Computed values

ordered Mg0.5Zn0.5S0.5Se0.5 [R3m, no. 160] (-2% equibiaxial strain in (10-10)) was studied in DFT (PBEsol), where its lowest zone-center optical phonon frequency (negative if imaginary) equals 60.69 cm^-1.
Al5GaAs6 [Pmm2, no. 25] (2 GPa) was studied in DFT (PBEsol), where its lowest zone-center optical phonon frequency (negative if imaginary) equals 59.16 cm^-1.
Sn3PtS2Se6 [P2/m] was studied in MACE-MPA-0+D3(BJ) (machine-learned potential), where its lowest zone-center optical phonon frequency (negative if imaginary) equals 23.60 cm^-1.
Within DFT (PBEsol), Cu7Pt5 [Cmmm, no. 65] is found to have a lowest zone-center optical phonon frequency (negative if imaginary) of 50.89 cm^-1.
Within rVV10, C12Cl8N4S2 [C2/m, no. 12] is found to have a lowest zone-center optical phonon frequency (negative if imaginary) of -79.04 cm^-1.
Within MACE-MPA-0 (machine-learned potential), RuPb2 [P4/mmm] is found to have a lowest zone-center optical phonon frequency (negative if imaginary) of 55.96 cm^-1.
AlGa3S4Cl4 [Cm] was studied in PET-OMAD-S+D3(BJ) (machine-learned potential), where its lowest zone-center optical phonon frequency (negative if imaginary) equals 59.21 cm^-1.
BaKSb [F-43m, no. 216] was studied in DFT (PBEsol), where its lowest zone-center optical phonon frequency (negative if imaginary) equals 93.28 cm^-1, its average high-frequency dielectric constant equals 6.248, its directionally averaged long-wavelength refractive index equals 2.500 and its birefringence Δn (n_e − n_o) equals 0.000.